{"compound": "V₂W₃ intermetallic", "space_group": "C2/m", "system": "(110)-oriented surface, 4.1 Å film", "method": "optB88-vdW", "work function [eV]": 4.12}
{"compound": "Ge1 Si1 W1", "space_group": "Cm", "system": "(010)-oriented surface, 9.2 Å film", "method": "LDA", "work function [eV]": 4.66}
{"compound": "SrCu2O3", "space_group": "Cmmm", "system": "(100) surface, 5.9 Å film", "method": "r²SCAN", "remark": "doubtful", "work function [eV]": 4.02}
{"compound": "NbWS4", "system": "sheet", "method": "GGA-PBEsol", "work function [eV]": 5.96}
{"compound": "Pt₃Al intermetallic", "space_group": "Pm-3m", "system": "(111)-oriented surface, 6.7 Å film", "method": "GGA-PBEsol", "work function [eV]": 5.28}
{"compound": "PdAuSn₂ intermetallic", "space_group": "P-3m1", "system": "(10-10)-oriented surface, 11.0 Å film", "method": "r²SCAN", "work function [eV]": 4.35}
{"compound": "tungsten molybdenum selenide (WMoSe₄)", "system": "phosphorus atom occupying a selenium lattice site (next to 2 Mo and 1 W) in a sheet, 1 in 24", "method": "GGA-PBE", "remark": "doubtful", "work function [eV]": 5.34}
{"compound": "hafnium zirconium nitride (HfZr₂N₃)", "space_group": "P-3m1", "system": "(10-10)-oriented surface, 8.3 Å film", "method": "GGA-PBEsol", "work function [eV]": 3.79}
{"compound": "VN (vanadium nitride)", "space_group": "P6₃/mmc", "system": "(10-10)-oriented surface, 7.1 Å film", "measured": "VN (Fm-3m): work function = 3.56 eV", "method": "RPBE", "work function [eV]": 3.88}
{"compound": "Li₂AuGa intermetallic", "space_group": "F-43m", "system": "(110)-oriented surface, 4.4 Å film", "method": "LDA", "work function [eV]": 3.09}
{"compound": "C4 Mo1 Si3", "space_group": "P3m1", "system": "(11-20)-oriented surface, 4.6 Å film", "method": "rev-vdW-DF2", "work function [eV]": 4.93}
{"compound": "PdNi3", "space_group": "Pmmm", "system": "(110) surface, 6.2 Å film", "method": "GGA-PBEsol", "work function [eV]": 5.18}
{"compound": "GaAl4", "system": "(001) film, about 12 Å thick ({311} on the underlying cubic axes), with Zn for the outermost Al", "method": "GGA-PBEsol", "work function [eV]": 4.37}
{"compound": "face-centered cubic ruthenium", "system": "(001)-oriented surface, 3.7 Å film", "measured": "Ru (P63/mmc): work function = 5.52 eV ((001) face, macroscopic work function)", "method": "GGA-PBE", "work function [eV]": 4.71}
{"compound": "lanthanum manganese silicide (LaMnSi₂)", "space_group": "Cmcm", "system": "(001)-oriented surface, 10.0 Å film", "method": "LDA", "work function [eV]": 3.91}
{"compound": "rock-salt YSb", "space_group": "Fm-3m", "system": "(001) surface, 9.2 Å film", "method": "GGA-PBEsol", "work function [eV]": 3.96}